Formula & Symmetry & System & Theory & Result \\
\hline
MoH2 (molybdenum dihydride) & Fm-3m & - & r2SCAN meta-GGA & enthalpy of formation 0.07 eV atom⁻¹ \\
Li3In2 & R-3m & - & r2SCAN meta-GGA & mass per unit volume 4.39 g/cc; decomposition energy ΔEd (compound minus competing phases) -7 meV atom⁻¹; E_coh 2.28 eV atom⁻¹; D(EF) 0.20 per eV per atom \\
MgRuRhSb & P4/nmm & - & r2SCAN+rVV10 & mass per unit volume 9.51 g/cc; decomposition energy ΔEd (compound minus competing phases) 25 meV atom⁻¹; E_coh 4.69 eV atom⁻¹; D(EF) 0.29 per eV per atom \\
baddeleyite-type niobium oxynitride & - & temperature: 300, grain: 20 & Boltzmann equation in PET-MAD, on a structure that the potential relaxed and DFT didn't & off-diagonal fraction κOD/κL at 300 K (phonon Boltzmann transport, MLFF) 2 %; 4ph share of the total scattering rate of heat-carrying phonons at 300 K (phonon BTE with an ML potential) 2 %; phonon mean free path at 50% cumulative lattice thermal conductivity at 300 K (BTE, machine-learning potential) 47.7 nm; mean LTC in 20 nm grains at 300 K from Boltzmann transport calculations using a machine-learned force field 7.12 W/m·K \\